Computed values

Compound, Space group, Case, Functional, Remark, Net p spin on the atom (in its PAW sphere) [electrons]
monoclinic ZrO2, P21/c, "Ti on Zr's site next to Y on Zr's site, charge 0, spin 1/2, about C1 symmetry, nucleus: O with 1 Ti at 1.86 Å, 1 Zr at 2.14 Å and 1 Y at 2.47 Å, 2.33 Å from the atom with the most spin", HSE06 hybrid DFT, "a lower, rearranged state exists", 0.184
alpha-Al2O3, R-3c, "N on O's site next to interstitial Cu, charge +1, spin 1/2, about C1 symmetry, nucleus: O with 4 Al at 1.91 to 2.08 Å and 1 Cu at 1.96 Å, 1.96 Å from the atom with the most spin", HSE06 hybrid DFT, -, 0.046
wurtzite AlN, P63mc, "Mg on Al's site next to Ti on Al's site, charge +1, spin 1/2, about Cs symmetry, nucleus: N with 3 Al at 1.91 Å and 1 Mg at 2.21 Å, with the most spin", HSE06 hybrid DFT, -, 0.431